DFT results

When SiO₂ (silicon(IV) oxide) [#152] (alpha-quartz, hydrostatic tensile loading) is calculated with HSE06 on r2SCAN geometries (remark: not checked against measurements; the structure may change to another form before the highest stress), the ideal hydrostatic tensile strength (estimated at the r2SCAN peak strain) is 31.9 GPa.
When WSi2 [I4/mmm] (C11b structure, in hydrostatic tension) is calculated with DFT-r2SCAN (remark: not checked against measurements; in r2SCAN an instability sets in before the peak), the ideal hydrostatic tensile strength (first maximum of the true stress) is 35.5 GPa, the mean linear engineering strain at peak stress is 12 % and the ratio of theoretical strength to triaxial modulus 3B is 0.051.
We ran RPBE on Al (aluminium) [#225] (hydrostatic tensile loading) (remark: not checked against measurements) and found that its ideal hydrostatic tensile strength (first maximum of the true stress) is 11.3 GPa and its mean linear engineering strain at peak stress is 14 %.